When GeC7 (space group P-43m) is calculated with DFT-PBE, the average volume per atom is 7.2 Å^3/atom.